Calculated properties

* wurtzite GaN co-doped with Sr (8.33% of cation sites) and Sn (8.33% of cation sites), fully relaxed Ga40Sr4Sn4N48 supercell, one special quasi-random structure: r2SCAN+rVV10 effective coordination number around N 3.7, mean bond distance of N to its bonded neighbours 1.969 Å
* Be/O co-doped Al0.67Sc0.33N (4.17% Be on metal sites, 4.17% O on anion sites) constrained to the flat-layered hexagonal geometry, fully relaxed Al30Sc16Be2N46O2 supercell, one special quasi-random structure: r2SCAN+rVV10 effective coordination number around N 4.5, mean bond distance of N to its bonded neighbours 1.999 Å, effective coordination number around O 3.7, mean bond distance of O to its bonded neighbours 1.998 Å
* wurtzite-type Al0.67Sc0.33N with yttrium substituted on 16.7% of the cation sites, fully relaxed Al24Sc16Y8N48 supercell, one special quasi-random structure: r2SCAN+rVV10 effective coordination number around N 3.6, mean bond distance of N to its bonded neighbours 1.994 Å
* wurtzite AlN co-doped with Mg (25% of cation sites) and W (8.33% of cation sites), fully relaxed Al32Mg12W4N48 supercell, one special quasi-random structure: r2SCAN+rVV10 effective coordination number around N 3.7, mean bond distance of N to its bonded neighbours 1.915 Å
* rocksalt-structured Al0.75Sc0.25N with substitutional Ti (18.8% of cation sites) and charge-compensating cation vacancies (6.25% of cation sites), fully relaxed Al24Sc12Ti9N48 supercell, one special quasi-random structure: r2SCAN+rVV10 effective coordination number around N 5.3, mean bond distance of N to its bonded neighbours 2.078 Å
* wurtzite-type Al0.67Sc0.33N with boron substituted on 16.7% of the cation sites, (0001) film, -1% biaxial strain, one Al24Sc16B8N48 SQS: r2SCAN+rVV10 effective coordination number around N 2.8, mean bond distance of N to its bonded neighbours 1.777 Å
* wurtzite-type Al0.67Sc0.33N with boron substituted on 8.33% of the cation sites, (0001) film, -1% biaxial strain, one Al28Sc16B4N48 SQS: r2SCAN+rVV10 effective coordination number around N 3.1, mean bond distance of N to its bonded neighbours 1.836 Å
* wurtzite-type Al0.75Sc0.25N with yttrium substituted on 2.08% of the cation sites, fully relaxed Al35Sc12YN48 supercell, one special quasi-random structure: r2SCAN+rVV10 effective coordination number around N 3.8, mean bond distance of N to its bonded neighbours 1.935 Å